Calculations on an In atom (bonded to 5 O; 3.79 Å from the defect) at interstitial H (charge -1; as a hydroxyl; nearest metals Zn at 2.4 Å, In at 2.5 Å, In at 2.5 Å, In at 2.6 Å and Ga at 2.9 Å) in low-density a-InGaZnO₄ (ρ = 5.53 g/cm³) with LAK on r2SCAN geometries (remark: such values missed their lab check, which had only other elements; a learned potential made the glass; it may ionize in a larger cell; metals trap two of the electrons, and in HSE06 such forms are almost never as stable as charge +1) yield a ¹¹⁵In quadrupole coupling C_Q (eQV_zz/h) of 159 MHz.